Formula, Space group, Case, Theory, Signed HSE06+SOC energy gap of the underlying bands (negative = overlap) [eV]
orpiment (As2S3), P21/c, "temperature: 600, bands: hse06, doping: 21", r2SCAN's bands fitted to HSE06's (with spin-orbit coupling), 2.71